Simulation summary

PBEsol at r2SCAN's lattice predicts that the complex formed by a nitrogen-site vacancy and a sulfur atom occupying a nitrogen lattice site (VN–SN) in GaN (charge state +1, C1 symmetry) has a mean distance from S to 4 Ga neighbours (for the defect's S) of 2.281 Å.